Computed values

At the r2SCAN meta-GGA level, PdNa₂H₄ (space group No. 139) shows a ΔEf of -0.3 eV per atom.
At the r2SCAN meta-GGA level, ZnRu₂Ge (space group No. 123) shows a ΔEf of -0.1 eV per atom.
At the GGA-PBE level, HfSiO₄ (space group No. 65) shows a ΔEf of -2.9 eV per atom. In experiments on HfSiO4 (hafnon (zircon structure), I41/amd), the formation enthalpy is -2050.6 kJ/mol (298 K, drop solution calorimetry).
According to r2SCAN meta-GGA, TiHg₄GeSe₈ (space group No. 5) has a ΔEf of -0.4 eV per atom.
At the PET-OMAD-S (machine-learned potential) level, ordered BaI₁.₂₅Cl₀.₇₅ (space group No. 6) shows a ΔEf of -2.2 eV per atom.
According to GGA-PBEsol, NbZr₄C₃N₂ (space group No. 44) has a ΔEf of -1.3 eV per atom.
At the GGA-PBEsol level, Ir₂CoMn₃Ge₆ (space group No. 65) shows a ΔEf of -0.1 eV per atom.
At the GGA-PBE level, MoFe₃ (space group No. 225) shows a ΔEf of 0.1 eV per atom.
According to GGA-PBE, GaInS₃ (space group No. 161) has a ΔEf of -0.5 eV per atom.
According to DFT-LDA, IrO₂ (space group No. 136) (remark: doubtful: it includes the strain energy of another functional's geometry) has a ΔEf of -1.2 eV per atom. When it is measured, the formation enthalpy is -241.5 kJ/mol (298 K).
According to DFT-LDA, NiCoSi₂ (space group No. 31) has a ΔEf of -0.7 eV per atom.
According to r²SCAN+D3(BJ), ordered InTe₀.₅Se₀.₅ (space group No. 12) has a ΔEf of -0.5 eV per atom.
At the GGA-PBEsol level, NiTaB₂ (space group No. 62) shows a ΔEf of -0.7 eV per atom.
At the LAK level, TaNbP2 (space group Pc) shows a ΔEf of -1.0 eV per atom.
At the GGA-PBE level, TiNbC (space group P3m1) shows a ΔEf of -0.6 eV per atom.
According to optB86b-vdW, SnSi₂Ge₃ (space group No. 119) (remark: doubtful: it includes the strain energy of another functional's geometry) has a ΔEf of 0.1 eV per atom.
According to GGA-PBE, Ti3IrSi4 (space group Pm) has a ΔEf of -0.6 eV per atom.
At the GGA-PBE level, Ga₂AsN (space group No. 8) (remark: doubtful: it includes the strain energy of another functional's geometry) shows a ΔEf of -0.2 eV per atom.
According to PBE+D3(BJ), B2 MgAu (space group No. 221) (remark: doubtful: it includes the strain energy of another functional's geometry) has a ΔEf of -0.6 eV per atom.
According to GGA-PBEsol, ordered Sb₂Se₁.₅Te₁.₅ (space group No. 12) has a ΔEf of -0.2 eV per atom.
According to r2SCAN meta-GGA, CuPt-ordered GaAs₀.₅Sb₀.₅ (space group No. 160) (remark: doubtful: it includes the strain energy of another functional's geometry) has a ΔEf of -0.3 eV per atom.
At the GGA-PBEsol level, CuCa₂O₃ (space group No. 71) shows a ΔEf of -2.3 eV per atom.
According to DFT-LDA, a sheet of CuGaI4 (space group C2/m) (1 layer) has a ΔEf of -0.6 eV per atom.
According to PET-MAD-S 1.6 (machine-learned potential), MoTa (space group No. 65) has a ΔEf of -0.1 eV per atom.
At the r²SCAN+rVV10 level, WVCN (space group No. 160) (remark: doubtful: it includes the strain energy of another functional's geometry) shows a ΔEf of -0.5 eV per atom.
At the GGA-PBEsol level, ZnNa₆Ge₂ (space group No. 12) shows a ΔEf of -0.1 eV per atom.
According to MACE-MPA-0 (machine-learned potential), LaTaO4 (space group Cmc21) has a ΔEf of -3.4 eV per atom.
According to WC, ordered TaW₀.₅Mo₀.₅ (space group No. 71) (remark: doubtful: it includes the strain energy of another functional's geometry) has a ΔEf of -0.1 eV per atom.
At the DFT-LDA level, sulvanite-type VCu₃Se₄ (remark: doubtful: it includes the strain energy of another functional's geometry) shows a ΔEf of -0.4 eV per atom.
According to PBE+D3(BJ), Bi₄Se₃SCl₄ (space group No. 6) has a ΔEf of -0.7 eV per atom.
At the r2SCAN meta-GGA level, a sheet of In3Ga3Se2STe3 shows a ΔEf of -0.5 eV per atom.
According to DFT-LDA, CrGaS2Br2 (space group Pmm2) (remark: doubtful: it includes the strain energy of another functional's geometry) has a ΔEf of -0.9 eV per atom.